Calculations on monoclinic Al2SnGeO7 in Cm with SG4 yield a hole effective mass (harmonic mean over directions) of 2.810 m_0. With PBEsol, we obtain for monoclinic Ba2GeO2S2 in P2_1/m (remark: doubtful) a hole effective mass (harmonic mean over directions) of 0.954 m_0.